We ran DFT-PBEsol on AgSrAs (P42/mmc) and found that its hole effective mass mh* harmonically averaged over directions is 0.506 mₑ, its polycrystalline shear modulus in the Voigt-Reuss-Hill approximation is 11.61 GPa, its Young's modulus (Voigt–Reuss–Hill average) is 31.75 GPa, its second-order elastic constant C11 is 119.0 GPa and its second-order elastic constant C12 is 12.82 GPa.
When Y2RhZn (P4/mmm) (+3% biaxial strain in the (001) plane) is calculated with WC, the volume per atom is 21.0 Å^3/atom.
We ran optB88-vdW on Cd3HgZn2S6 (No. 156) and found that its hole effective mass mh* harmonically averaged over directions is 0.349 mₑ.
We ran AM05 on Ti2PBr (No. 187) ((0001) plane strained biaxially by +1%) and found that its density of states N(E) averaged over approximately EF ± 0.2 eV is 0.696 states/eV per atom and its ⟨vF⟩ is 2.090 10⁵ m/s.